| compound | symmetry | case | functional | PM-phase bandgap E_g with the frontier bands treated in DMFT [eV] | long-lived local moment along one axis from paramagnetic DMFT on the frontier bands [Bohr magnetons] | instantaneous local moment √⟨m_z²⟩ from DMFT for the frontier bands [Bohr magnetons] |
|---|---|---|---|---|---|---|
| Cs2CrCl6 | I4/mmm | kelvin: 600 | PBEsol+DMFT on the frontier bands at 600 K, paramagnetic | 3.0 | 2 | 2 |
| cubic strontium molybdenum trioxide | - | bands: r2scan, kelvin: 600 | r²SCAN+DMFT on the frontier bands at 600 K, paramagnetic | 0.0 | 0.6 | 1.49 |